Computed values

r2SCAN ΔSCF predicts that the nearest metal to an H on metal at interstitial H (charge -1) in amorphous In-Zn oxide (In:Zn = 1:1) (remark: not checked against measurements; a learned potential made the glass; some sites aren't minima in HSE06; some sites include a lasting rearrangement of the glass; most sites probably have a lower form) has a scatter (1σ) of the core-level In 3d binding-energy shift (over 11 sites where that is In) of 0.27 eV.
r2SCAN ΔSCF predicts that the metal atom (of those within 4 Å) whose 1s level changes most at interstitial H (charge +1) in amorphous indium gallium oxide with an atomic In:Ga ratio of 1:2 (remark: not checked against measurements; a learned potential made the glass; some sites aren't minima in HSE06; some sites include a lasting rearrangement of the glass) has a scatter (1σ) of the core-level In 3d binding-energy shift (over 11 sites where that is In) of 0.27 eV.
r2SCAN ΔSCF gives the nearest metal to an H on metal at interstitial H (charge -1) in amorphous indium gallium oxide with an atomic In:Ga ratio of 2:1 (remark: not checked against measurements; a learned potential made the glass; some sites include a lasting rearrangement of the glass; most sites probably have a lower form) a scatter (1σ) of the core-level In 3d binding-energy shift (over 21 sites where that is In) of 0.27 eV.
HSE06 ΔSCF on r2SCAN geometries gives a metal with a share of the trapped electrons at interstitial H (charge -1; with two electrons trapped on metals) in amorphous 1:3:2 indium-gallium-zinc oxide (remark: not checked against measurements; a learned potential made the glass; some sites may ionize in a larger cell; some sites include a lasting rearrangement of the glass; most sites are probably less stable than at charge +1) a scatter (1σ) of the core-level In 3d binding-energy shift (over 27 sites where that is In) of 0.32 eV.
LAK ΔSCF on r2SCAN geometries predicts that the metal atom (of those within 4 Å) whose 1s level changes most at an O vacancy (charge +2) in amorphous 3:2:1 indium-gallium-zinc oxide (remark: not checked against measurements; a learned potential made the glass; some sites aren't minima in HSE06; some sites include a lasting rearrangement of the glass) has a scatter (1σ) of the core-level In 3d binding-energy shift (over 18 sites where that is In) of 0.17 eV.
LAK ΔSCF on r2SCAN geometries predicts that the metal atom (of those within 4 Å) whose 1s level changes most at an O vacancy (charge +2) in amorphous InGaZnO4 of low density (5.24 g/cm³) (remark: not checked against measurements; a learned potential made the glass; some sites aren't minima in HSE06; some sites include a lasting rearrangement of the glass) has a scatter (1σ) of the core-level In 3d binding-energy shift (over 6 sites where that is In) of 0.34 eV.
LAK ΔSCF on r2SCAN geometries gives the metal atom (of those within 4 Å) whose 1s level changes most at an O vacancy (charge +2) in amorphous In-Ga-Zn oxide (In:Ga:Zn = 3:1:2) (remark: not checked against measurements; a learned potential made the glass; some sites aren't minima in HSE06; some sites include a lasting rearrangement of the glass) a scatter (1σ) of the core-level In 3d binding-energy shift (over 17 sites where that is In) of 0.22 eV.
r2SCAN ΔSCF predicts that a metal with a share of the trapped electrons at interstitial H (charge -1; with two electrons trapped on metals) in amorphous In-Ga-Zn oxide (In:Ga:Zn = 5:1:6) (remark: not checked against measurements; a learned potential made the glass; most sites may ionize in a larger cell; some sites aren't minima in HSE06; most sites include a lasting rearrangement of the glass; most sites are probably less stable than at charge +1) has a scatter (1σ) of the core-level In 3d binding-energy shift (over 34 sites where that is In) of 0.18 eV and a scatter (1σ) of the core-level Zn 2p binding-energy shift (over 12 sites where that is Zn) of 0.24 eV.